Simulation summary

Task: estimate the r2SCAN result for the bismuth copper tin selenide BiCuSn3Se5 (P3m1).
Answer: net spin moment 0.00 Bohr magnetons per atom